First-principles data

NH₃(ads) on Ru(101̄5) precovered with cyclopentadienyl (Cp) groups at 1.8 per nm², 1.69 nm² surface supercell; rev-vdW-DF2; shortest bond from adsorbate N to surface Ru 2.19 Å; longest N-H bond length within the adsorbate 1.03 Å